Simulation summary

r2SCAN gives VNi3Te2S2 in Cmm2 a Ni 3d orbital occupancy per atom of 8.8, an occupied Ni 3d band center relative to the Fermi level of -1.83 eV, a V 3d orbital occupancy per atom of 4.1, an occupied V 3d band center relative to the Fermi level of -2.34 eV, a Te 5s orbital occupancy per atom of 1.8 and an occupied Te 5s band center relative to the Fermi level of -11.78 eV.